ZrTa2MoS8 (Pmm2)
functional: r²SCAN-L
density of states N(E) averaged over approximately E$_{F}$ ± 0.4 eV: 0.496 states/eV per atom
maximum site-projected spin moment: 0.006 μB

Ba$_{2}$MgGa$_{7}$ (P$\bar{4}$m2, #115), Mg-site Ag (AgMg), on 1 of 4 sublattice sites
functional: GGA-PBEsol
density of states N(E) averaged over approximately E$_{F}$ ± 0.4 eV: 0.312 states/eV per atom

SnTe$_{2}$ (P$\bar{3}$m1, #164), neutral antisite Sn on the Te sublattice (SnTe), 27-atom supercell
functional: r²SCAN+D3(BJ)
density of states N(E) averaged over approximately E$_{F}$ ± 0.4 eV: 0.523 states/eV per atom

Sr2AuAg3Al4 (C222), In substituting for Al (site 2 of 3), 1 in 12
functional: mBEEF
density of states N(E) averaged over approximately E$_{F}$ ± 0.4 eV: 0.455 states/eV per atom

Ba$_{7}$BiSb$_{2}$O$_{2}$ (I4/mmm, #139), neutral H interstitial defect (H$_{i}$), 24-atom supercell
functional: GAM
density of states N(E) averaged over approximately E$_{F}$ ± 0.4 eV: 0.282 states/eV per atom

CrPd9Ag2 (P4/mmm), Fe substituting for Cr, 1 in 4
functional: r2SCAN meta-GGA
remark: not the ground state
density of states N(E) averaged over approximately E$_{F}$ ± 0.4 eV: 0.996 states/eV per atom
near-E$_{F}$ spin polarization: 11.37 %
maximum site-projected spin moment: 3.563 μB

Hf$_{5}$TiN$_{6}$ (P2/m, #10), N-site Cl (ClN) (site 4 of 4), on 1 of 12 sublattice sites
functional: r2SCAN meta-GGA
density of states N(E) averaged over approximately E$_{F}$ ± 0.4 eV: 0.326 states/eV per atom

ScAg3Zn8 (P3m1)
functional: HSE06 hybrid DFT
density of states N(E) averaged over approximately E$_{F}$ ± 0.4 eV: 0.292 states/eV per atom

TiMo$_{2}$Si$_{2}$Ge$_{4}$ (C2, #5)
functional: DFT-LDA
density of states N(E) averaged over approximately E$_{F}$ ± 0.4 eV: 0.397 states/eV per atom

Sc$_{8}$Bi$_{3}$AsTe$_{4}$ (R$\bar{3}$m, #166), neutral antisite Bi on the Te sublattice (BiTe) (site 2 of 2), 32-atom supercell
functional: BEEF-vdW
density of states N(E) averaged over approximately E$_{F}$ ± 0.4 eV: 0.544 states/eV per atom

Ca$_{8}$As$_{5}$S (I$\bar{4}$, #82), neutral missing As atom (VAs) (site 2 of 2), 28-atom supercell
functional: DFT-LDA
density of states N(E) averaged over approximately E$_{F}$ ± 0.4 eV: 0.103 states/eV per atom

antiperovskite MgCo$_{3}$C, Mg-site Cu (CuMg), with 12.5% copper
functional: r2SCAN meta-GGA
remark: doubtful: the cells may be in different spin or electronic states, so their differences needn't come from the stated change
density of states N(E) averaged over approximately E$_{F}$ ± 0.4 eV: 0.740 states/eV per atom
near-E$_{F}$ spin polarization: -43.68 %
total spin moment m$_{s}$ of the cell: 28.92 μB
maximum site-projected spin moment: 1.390 μB